Calculated properties

crystal & space group & system & functional & γ$_{surf}$ [J/m2] \\
\hline
Al1 Fe1 Rh2 & #225 & (110) facet & r²SCAN & 2.08 \\
Al19 Cu6 Se32 & #81 & (001) facet & r²SCAN & 0.53 \\